CaGa4O7 in C2/c, Se substituting for O (site 1 of 4), 1 in 14
functional: MS-B86bl
remark: doubtful: it includes the strain energy of another functional's geometry
substitutional energy: 3.56 eV

KLi2SbSe4 in I-42m
functional: DFT-r2SCAN
effective mass of electrons: 0.55 mₑ

Zr3Ir2PdAl3 in P-62m, (10-10) surface, 6.2 Å film
functional: DFT-PBEsol
work function φ: 3.81 eV

Li$_2$TlICl$_2$ in I$\bar{4}$2m, No. 121
functional: DFT-PBEsol
mean atomic volume: 25.9 Å^3/atom

GaSe in P-6m2, Sn substituting for Se (site 1 of 2), 1 in 16
functional: HSE06+D3(BJ)
calculated E$_{gap}$ (HOMO-LUMO): 0.000 eV

BeMgGe$_2$N$_4$ in Ama2, No. 40
functional: DFT-HSE06
effective mass of electrons: 0.27 mₑ

Mg-Pt-Zn compound MgPt$_5$Zn$_4$ in P4/mmm, No. 123
functional: DFT-PBEsol
heat of formation: -0.62 eV/atom

HfSn$_3$O$_8$ (hafnium tin oxide) in P2, No. 3, N-on-O substitution ($\mathrm{N_{O}}$) (site 4 of 4), 1 in 16
functional: PBE0
calculated largest spacing between adjacent energy levels near the Fermi level: 4.001 eV
calculated E$_{gap}$ (HOMO-LUMO): 4.001 eV
M$_{tot}$ per cell: 1 Bohr magnetons
maximum local spin moment: 0.775 Bohr magnetons